Simulation summary

With DFT-PBEsol, we obtain for neutral Br(Bi) in tetragonal PrBi2O4Br (P4/mmm, no. 123) (32-site supercell) a mean outward shift of the defect site's first shell of neighbours of 0.367 Å and a largest shift of a host atom of 0.386 Å. Calculations on Zn(Ge) in orthorhombic CoNi5Ge2 (Pbam, no. 55) (sublattice concentration 1/8) with DFT-PBEsol yield a density of states within about 0.4 eV of the Fermi level of 0.914 states/eV per atom, a spin polarisation near the Fermi level of -32.74 %, a net spin moment of the cell of 6.667 μB and a largest spin moment on one atom of 0.948 μB. Calculations on Bi(Te) (site 3 of 8) in trigonal HfZr2PtTe8 (P3m1, no. 156) (sublattice concentration 1/32) with GAM (remark: doubtful: it includes the strain energy of another functional's geometry) yield a substitution energy of 1.32 eV. Calculations on the (001) tetragonal TiNiCu2 surface (P4/nmm, no. 129) (10.4-Å-thick slab) with hybrid DFT (HSE06) yield a theoretical band gap of 0.00 eV. With DFT-PBEsol, we obtain for AgHg2InSeS3 (Cm) an energy of mixing from AgHg2InS4 and AgHg2InSe4 in the I-42m structure of 1.995 meV/atom. With DFT (r2SCAN), we obtain for neutral V(H) (site 3 of 3) in beta-CaB2H8 (P4_2/m, no. 84) (44-site supercell) a net spin moment of the cell of 1 μB and a largest spin moment on one atom of 0.131 μB. With HSE06+D3(BJ), we obtain for an isolated sheet of monoclinic Mo3Re2S10 (Cm, no. 8) (2 ML) (remark: doubtful) an ionization energy of 4.75 eV. With TPSS, we obtain for trigonal Nb3WSi2C6 (P3m1, no. 156) a density of states within about 0.4 eV of the Fermi level of 0.439 states/eV per atom.